formula, space group, theory, result
Ca1 In2 P2, P63/mmc, r²SCAN, average Bader volume of Ca 13.8 Å3; average Bader volume of In 24.8 Å3; average Bader volume of P 30.3 Å3
Ca2 S4 Si1, Fddd, r²SCAN, average Bader volume of Ca 14.5 Å3; average Bader volume of Si 5.6 Å3; average Bader volume of S 33.6 Å3
Br6 I2 Na3 U1, C2/m, r2SCAN+U, average Bader volume of Na 10.6 Å3; average Bader volume of U 18.8 Å3; average Bader volume of I 60.7 Å3; average Bader volume of Br 41.1 Å3
Rb2K5O2I3, I4/mmm, r2SCAN+rVV10, average Bader volume of Rb 30.1 Å3; average Bader volume of K 21.7 Å3; average Bader volume of O 21.5 Å3; average Bader volume of I 59.2 Å3
Br6 Cs2 Cu2 Mg1, C2/m, r2SCAN+rVV10, average Bader volume of Cs 38.0 Å3; average Bader volume of Cu 15.3 Å3; average Bader volume of Mg 6.0 Å3; average Bader volume of Br 36.3 Å3
Au3 O2 Rb5, Pbam, r2SCAN+rVV10, average Bader volume of Rb 26.8 Å3; average Bader volume of Au 40.8 Å3; average Bader volume of O 16.4 Å3
TlSrIO6, P312, r²SCAN, average Bader volume of Tl 16.3 Å3; average Bader volume of Sr 18.2 Å3; average Bader volume of I 8.5 Å3; average Bader volume of O 15.8 Å3
C12H6F4, P-1, r2SCAN+rVV10, average Bader volume of C 10.6 Å3; average Bader volume of H 6.0 Å3; average Bader volume of F 15.0 Å3
AgAu4In, Cmmm, r²SCAN, average Bader volume of Ag 15.8 Å3; average Bader volume of Au 19.5 Å3; average Bader volume of In 15.4 Å3
Ag2 Al4 Ba3, C2/m, r²SCAN, average Bader volume of Ba 31.2 Å3; average Bader volume of Ag 33.4 Å3; average Bader volume of Al 27.5 Å3
Fe2 Pd1 Pt1, Cmmm, r²SCAN, average Bader volume of Fe 10.6 Å3; average Bader volume of Pd 15.9 Å3; average Bader volume of Pt 18.2 Å3
Rb1 Sb1 Se2, P-1, r2SCAN+rVV10, average Bader volume of Rb 27.5 Å3; average Bader volume of Sb 28.3 Å3; average Bader volume of Se 37.1 Å3